Ca3Mg3N4 in C2
functional: r2SCAN
average distance from Ca to its 4 nearest neighbors: 2.376 Å
average distance from Mg to its 4 nearest neighbors: 2.289 Å

Ca2MgN2 in Cc
functional: r2SCAN
average distance from Ca to its 4 nearest neighbors: 2.418 Å
average distance from Mg to its 4 nearest neighbors: 2.343 Å